At the spin-polarised G0W0 from r²SCAN level, rhombohedral CaVO₂ in R3̄m (start: r²SCAN) shows a margin from the conduction edge up to the lowest empty d level by G0W0 from r2SCAN of 0.06 eV.

At the spin-polarised G0W0 from r²SCAN level, monoclinic ZnVAs₂S₆ in C2 (start: r²SCAN) shows a margin from the conduction edge up to the lowest empty d level by G0W0 from r2SCAN of 1.58 eV.

According to spin-polarised G0W0 from r²SCAN, tetragonal FeZrTaO₆ in P4₂nm has a margin from the conduction edge up to the lowest empty d level by G0W0 from r2SCAN of 0.00 eV.

According to spin-polarised G0W0 from r²SCAN, orthorhombic SnVO₄ in Cmmm (start: r²SCAN) has a margin from the conduction edge up to the lowest empty d level by G0W0 from r2SCAN of 0.00 eV.

At the spin-polarised G0W0 from r²SCAN level, Ca2CrNbO6 in P21/c (start: r²SCAN) shows a margin from the conduction edge up to the lowest empty d level by G0W0 from r2SCAN of 0.00 eV.